monoclinic Ru5H (C2/m) by r2SCAN meta-GGA → density 11.81 g/cm³, energy above competing phases 72 meV/atom, cohesive energy 5.56 eV/atom, states at Fermi level 0.75 per eV per atom
orthorhombic Al8ZnHf2Mg (Pmm2) by r2SCAN meta-GGA → density 5.48 g/cm³, cohesive energy 3.98 eV/atom, states at Fermi level 0.394 per eV per atom
tetragonal Nb2Hf2Si4Sb2TeS (P4mm) by r2SCAN meta-GGA → density 7.78 g/cm³, cohesive energy 5.25 eV/atom, states at Fermi level 0.16 per eV per atom
tetragonal In2Pr5As4 (I4/mmm) by r2SCAN meta-GGA → density 6.59 g/cm³, energy above competing phases 31 meV/atom, states at Fermi level 0.21 per eV per atom
orthorhombic BiSrO2Cl (Cmcm) by r2SCAN+rVV10 → density 6.18 g/cm³, energy above competing phases -56 meV/atom, cohesive energy 4.60 eV/atom
tetragonal Co2ScP2 (I4/mmm) by r2SCAN meta-GGA → density 5.90 g/cm³, energy above competing phases 10 meV/atom, cohesive energy 5.02 eV/atom, states at Fermi level 0.33 per eV per atom
hexagonal Cu3As (P6_3/mmc) by rev-vdW-DF2 → density 7.88 g/cm³, energy above competing phases 120 meV/atom, states at Fermi level 0.13 per eV per atom; vs experiment: Cu3As (cubic, I-43d): density = 8 g/cm³
TaTc24Sn4 (I-43m), no spin by r2SCAN meta-GGA → density 11.30 g/cm³, cohesive energy 5.93 eV/atom, states at Fermi level 0.733 per eV per atom
monoclinic V3FeN4 (Cm) by r2SCAN meta-GGA → density 6.14 g/cm³, energy above competing phases 116 meV/atom, cohesive energy 5.67 eV/atom, states at Fermi level 0.20 per eV per atom
triclinic BeMg20Se20S (P1) by HSEsol → density 3.31 g/cm³, energy above competing phases 43 meV/atom
Be2InTaN4 (I-42m) by r2SCAN+rVV10 → density 7.01 g/cm³, energy above competing phases 149 meV/atom, cohesive energy 5.60 eV/atom
hexagonal Zr6SiSb2 (P-62m) by r2SCAN meta-GGA → density 6.95 g/cm³, energy above competing phases -39 meV/atom, cohesive energy 5.69 eV/atom, states at Fermi level 0.31 per eV per atom
monoclinic Ga8Ru3Ba2 (C2/m) by r2SCAN meta-GGA → density 6.83 g/cm³, cohesive energy 3.93 eV/atom, states at Fermi level 0.515 per eV per atom
wurtzite-derived BeSiN2 by r2SCAN meta-GGA → density 3.24 g/cm³, energy above competing phases -143 meV/atom, cohesive energy 5.91 eV/atom; vs experiment: density = 3.24 g/cm³ (298 K, X-ray)
K16N15ClO16F32 (Cm) by r2SCANh → density 2.26 g/cm³
tetragonal InHg2NaS4 (I-4) by r2SCAN+rVV10 → density 5.35 g/cm³, cohesive energy 2.80 eV/atom
Ti5Nb3N10 (Amm2) by r2SCAN meta-GGA → density 5.74 g/cm³, energy above competing phases 81 meV/atom, cohesive energy 6.54 eV/atom, states at Fermi level 0.23 per eV per atom
trigonal Bi7Th10 (P-31m) by r2SCAN+rVV10 → density 11.84 g/cm³, cohesive energy 5.44 eV/atom, states at Fermi level 0.858 per eV per atom
orthorhombic AuYO3 (Pbcm) by r2SCAN meta-GGA → density 8.29 g/cm³, energy above competing phases -28 meV/atom, cohesive energy 5.29 eV/atom
tetragonal HfY2CaCON2 (P4/nmm) by r2SCAN meta-GGA → density 6.76 g/cm³, energy above competing phases 56 meV/atom, cohesive energy 6.59 eV/atom, states at Fermi level 0.05 per eV per atom
tetragonal Hf4SrBa3O12 (I4/mmm) by r2SCAN meta-GGA → density 8.10 g/cm³, energy above competing phases 11 meV/atom, cohesive energy 7.01 eV/atom
tetragonal YLiH4 (P-42c) by r2SCAN meta-GGA → density 2.52 g/cm³, energy above competing phases 97 meV/atom, cohesive energy 3.04 eV/atom
triclinic FeNi11Ca4O16 (P1) by r2SCAN+U → density 5.69 g/cm³, energy above competing phases 53 meV/atom
tetragonal Cd2Ni (I4/mcm) by DFT (PBEsol) → density 9.21 g/cm³, energy above competing phases 20 meV/atom, states at Fermi level 0.35 per eV per atom